Task: estimate the DFT-LDA result for Si_C in Hf2CN (R3m, rhombohedral) (site fraction 1/7).
Answer: density of states within about 0.4 eV of the Fermi level 0.329 states/eV per atom

Q: What does GGA-PBEsol give for Sn_Sb in ordered In0.8Ga0.2P0.6Sb0.4 (F222, orthorhombic) (site fraction 1/6)?
A: The theoretical gap between filled and empty levels is 0.000 eV.